Calculated properties

formula	space group	system	theory	result
CrCu4Rh2Pd	P-4m2	-	r2SCAN	D(E) averaged from about 0.2 eV below to about 0.2 eV above EF 0.631 states/eV per atom; spin polarization P close to the Fermi level 35.01 %; max. atomic spin moment ms 2.785 μB
Fe5Pt3	P4/mmm	-	PBEsol	D(E) averaged from about 0.2 eV below to about 0.2 eV above EF 1.036 states/eV per atom; spin polarization P close to the Fermi level -49.20 %; max. atomic spin moment ms 2.714 μB
V2Ni7	C2/m	lattice parameters set to Ta2Ni7 values	r2SCAN	D(E) averaged from about 0.2 eV below to about 0.2 eV above EF 1.045 states/eV per atom
PtMo2Te3Se3	R3	-	LDA	D(E) averaged from about 0.2 eV below to about 0.2 eV above EF 0.767 states/eV per atom
A15 trivanadium silicide	-	+0.75% [110]/[001] shear strain	r2SCAN	D(E) averaged from about 0.2 eV below to about 0.2 eV above EF 1.435 states/eV per atom; strain energy 0.097 meV atom⁻¹; tangential stress 0.432 GPa
Sc5Au3	P4/mmm	-	PBEsol	D(E) averaged from about 0.2 eV below to about 0.2 eV above EF 1.439 states/eV per atom; G_VRH 33.11 GPa; Young's modulus (Voigt–Reuss–Hill average) 87.73 GPa; stiffness matrix element C11 123.1 GPa; stiffness matrix element C12 70.49 GPa; stiffness matrix element C13 71.16 GPa
NiAs-type IrSn	P63/mmc	-	HSE06	D(E) averaged from about 0.2 eV below to about 0.2 eV above EF 0.301 states/eV per atom; average vF 9.914 10⁵ m/s
Hf3AuN	Pm-3m	-2% isotropic strain within the (110) plane	OFR2	D(E) averaged from about 0.2 eV below to about 0.2 eV above EF 0.551 states/eV per atom; strain energy 13.75 meV atom⁻¹; ⟨σ∥⟩ (tension positive) -6.823 GPa
CaAgSb	P-6m2	-	LDA	D(E) averaged from about 0.2 eV below to about 0.2 eV above EF 0.187 states/eV per atom
TiSnSSe3	Cm	+1% isotropic strain within the (100) plane	HSE06+D3(BJ)	D(E) averaged from about 0.2 eV below to about 0.2 eV above EF 0.105 states/eV per atom
SrCo2SiGe	I4mm	-	PBEsol+SOC	D(E) averaged from about 0.2 eV below to about 0.2 eV above EF 0.452 states/eV per atom
Ta3W2Nb3	Imm2	-	MVS	D(E) averaged from about 0.2 eV below to about 0.2 eV above EF 1.004 states/eV per atom